DFT results

## CsPO2H2 (space group Pnma, orthorhombic), Sb(P), 1 out of 8
DFT-HSE06 results
computed max. energy gap near E_F: 6.039 eV
computed gap between the highest occupied and lowest unoccupied levels: 6.039 eV

## CaTeO4 (space group Pbcn, orthorhombic), Y(Ca), 1 out of 8
DFT-PBEsol results
computed max. energy gap near E_F: 2.284 eV
computed gap between the highest occupied and lowest unoccupied levels: 0.000 eV

## double perovskite CoPb2TeO6 (space group C2/m, monoclinic), V(O)^0 (site 1 of 2), periodic cell with 30 atoms
DFT-HSE06 results
computed max. energy gap near E_F: 2.818 eV
computed gap between the highest occupied and lowest unoccupied levels: 2.818 eV
total spin magnetic moment of the cell: 9 μB
largest local spin magnetic moment μ_spin: 2.693 μB

## K2RbCsOI2 (space group I4mm, tetragonal), O(i)^0, periodic cell with 35 atoms
DFT-PBEsol results
computed max. energy gap near E_F: 1.530 eV
computed gap between the highest occupied and lowest unoccupied levels: 1.530 eV

## Pt3SnSe8 (space group C2/m, monoclinic), Pt(i)^0, periodic cell with 24 atoms
r²SCANh results
computed max. energy gap near E_F: 0.592 eV
computed gap between the highest occupied and lowest unoccupied levels: 0.592 eV

## sodalite-type Mg4P6N12S, Ag(Mg), 25% Ag doping
DFT-r2SCAN results
computed max. energy gap near E_F: 4.528 eV
computed gap between the highest occupied and lowest unoccupied levels: 0.000 eV

## SnPb4SeTe4 (space group I4mm, tetragonal)
DFT-HSE06 results
computed max. energy gap near E_F: 0.701 eV
computed gap between the highest occupied and lowest unoccupied levels: 0.701 eV

## Lu2Sn2O7 (space group Fd-3m), Dy substituting for Lu, 1 in 8
DFT-PBEsol results
computed max. energy gap near E_F: 1.484 eV
computed gap between the highest occupied and lowest unoccupied levels: 0.231 eV

## SnSb2Te4 (space group R-3m, rhombohedral), Al(Sb), 1 out of 8
DFT-HSE06 results
computed max. energy gap near E_F: 0.709 eV
computed gap between the highest occupied and lowest unoccupied levels: 0.709 eV

## SnGe4S4Te (space group Cm, monoclinic), V(Ge)^0 (site 1 of 4), periodic cell with 30 atoms
HSE03 results
computed max. energy gap near E_F: 0.392 eV
computed gap between the highest occupied and lowest unoccupied levels: 0.000 eV

## ordered inverse spinel TiMg2O4, Bi(Mg) (6-fold site), 1 out of 8
DFT-PBEsol results
computed max. energy gap near E_F: 1.714 eV
computed gap between the highest occupied and lowest unoccupied levels: 0.000 eV

## InTlBr3 (space group R3, rhombohedral), Pb(In) (site 2 of 2), 1 out of 6
DFT-HSE06 results
computed max. energy gap near E_F: 0.694 eV
computed gap between the highest occupied and lowest unoccupied levels: 0.000 eV

## Au4Tl2S3 (space group Pmmn, orthorhombic), S(i)^0, periodic cell with 36 atoms
optB88-vdW results
computed max. energy gap near E_F: 1.174 eV
computed gap between the highest occupied and lowest unoccupied levels: 1.174 eV
measured: undoped Au4Tl2S3 (phase not stated): band gap = 1.63 eV (direct)

## CaN6 (space group Fddd), As substituting for N (2-fold site), 1 in 36
DD-r²SCANH results
computed max. energy gap near E_F: 5.175 eV
computed gap between the highest occupied and lowest unoccupied levels: 5.175 eV

## CaBa3Te4 (space group P2/c, monoclinic)
HLE17 results
computed max. energy gap near E_F: 2.420 eV
computed gap between the highest occupied and lowest unoccupied levels: 2.420 eV

## CoAuNa2O4 (space group Amm2, orthorhombic), V(Co)^0, periodic cell with 32 atoms
DFT-HSE06 results
remark: not the ground state; doubtful
computed max. energy gap near E_F: 1.088 eV

## MgCN2 (space group R-3m, rhombohedral), Pb(Mg), 12.5% Pb doping
DFT-HSE06 results
computed max. energy gap near E_F: 3.818 eV
computed gap between the highest occupied and lowest unoccupied levels: 3.818 eV

## AuBa2O2Br (space group R-3m, rhombohedral)
vdW-DF2 results
computed max. energy gap near E_F: 2.450 eV
computed gap between the highest occupied and lowest unoccupied levels: 2.450 eV

## AlHg2KS4 (space group I222, orthorhombic)
DFT (LDA) results
computed max. energy gap near E_F: 1.426 eV
computed gap between the highest occupied and lowest unoccupied levels: 1.426 eV

## tetradymite-type Bi2Te2Se, Zr(Bi), 1 out of 14
rVV10 results
computed max. energy gap near E_F: 0.439 eV
computed gap between the highest occupied and lowest unoccupied levels: 0.000 eV
measured: Bi2Te2Se (R-3m): band gap = 0.3 eV (n-type)

## Rb4HCl3 (space group Cmmm, orthorhombic)
vdW-DF-cx results
computed max. energy gap near E_F: 3.859 eV
computed gap between the highest occupied and lowest unoccupied levels: 3.859 eV

## ZnAg2Cl4 (space group I-4, tetragonal), Ga(Zn), 1 out of 5
DFT-PBEsol results
computed max. energy gap near E_F: 1.440 eV
computed gap between the highest occupied and lowest unoccupied levels: 0.000 eV

## Ga4Al3As7 (space group R3), neutral Al-on-Ga antisite (site 2 of 2), 42-atom cell
HISS+SOC results
computed max. energy gap near E_F: 2.412 eV
computed gap between the highest occupied and lowest unoccupied levels: 2.412 eV

## Sn8Pb2Se5Te5 (space group P1, triclinic), V(Te)^0 (site 3 of 5), periodic cell with 40 atoms
HSE12s results
remark: doubtful
computed max. energy gap near E_F: 0.415 eV
computed gap between the highest occupied and lowest unoccupied levels: 0.415 eV